DFT results

Formula & System & Functional & Remark & Result \\
\hline
(100) face of bare copper & ordered monolayer of the thiol C6H6S (R-SH → RS* + ½ H2, R = phenyl), Γ = 5.26 molecules nm⁻², 2/cell & r2SCAN+rVV10 on rev-vdW-DF2 geometries & this kind of calculation missed its lab check; without the metal adatoms that real thiolates bind; such changes were mostly too negative & ΔWF upon coating -1.66 eV \\
TiO2 (anatase, (101) surface, no adsorbates) & ordered monolayer of the alcohol C12H26O (R-OH → RO* + H*, R = dodecyl, H* on a surface anion), Γ = 5.17 molecules nm⁻², 2/cell & BEEF-vdW on rev-vdW-DF2 geometries & this kind of calculation missed its lab check; such changes were mostly too negative; protons moved, so the layer isn't quite the equation's product & vacuum level shift ΔE_vac on coating, excluding band bending -1.76 eV \\
bare Co(0001) & ordered monolayer of the phosphonic acid C2H7O3P (R-PO(OH)2 → RPO3H* + ½ H2, R = ethyl), 3.17 molecules per nm², 1 per cell & rev-vdW-DF2 & this kind of calculation missed its lab check; such changes were mostly too negative & ΔWF upon coating -1.53 eV \\
(0001) face of bare ruthenium & ordered monolayer of the phosphonic acid C12H24F3O3P (R-PO(OH)2 → RPO3H* + ½ H2, R = 12,12,12-trifluorododecyl), Γ = 3.97 molecules nm⁻², 1/cell & r2SCAN+rVV10 on rev-vdW-DF2 geometries & this kind of calculation missed its lab check; such changes were mostly too negative & ΔWF upon coating -1.48 eV \\
(110) face of bare tungsten & ordered monolayer of the sulfonic acid C8H18O3S (R-SO3H → RSO3* + ½ H2, R = octyl), Γ = 3.54 molecules nm⁻², 1/cell & optB88-vdW on rev-vdW-DF2 geometries & this kind of calculation missed its lab check; such changes were mostly too negative; noisy by about 0.05 eV & ΔWF upon coating -3.07 eV \\
pristine TiN(100) & ordered monolayer of the thiol C11H24OS (R-SH → RS* + ½ H2, R = 11-hydroxyundecyl), Γ = 4.48 molecules nm⁻², 2/cell & BEEF-vdW on rev-vdW-DF2 geometries & this kind of calculation missed its lab check; such changes were mostly too negative & ΔWF upon coating 1.03 eV \\
bare Cu2O(111) & ordered monolayer of the amine C18H39N (R-NH2 → RNH2*, R = octadecyl), 3.23 molecules per nm², 1 per cell & rev-vdW-DF2 & this kind of calculation missed its lab check; such changes were mostly too negative; a non-stoichiometric surface may be more stable; includes a rearrangement of the surface & vacuum level shift ΔE_vac on coating, excluding band bending -2.45 eV \\
(0001) face of α-quartz (SiO2) carrying 9.7 geminal silanol groups per square nanometre & ordered monolayer of the aminosilane C16H34F3NSi (O-H* + R-SiMe2(NMe2) → O-SiMe2R* + HNMe2, R = 12,12,12-trifluorododecyl), Γ = 1.95 molecules nm⁻², 2/cell & r2SCAN+rVV10 on rev-vdW-DF2 geometries & this kind of calculation missed its lab check; such changes were mostly too negative & vacuum level shift ΔE_vac on coating, excluding band bending -0.10 eV \\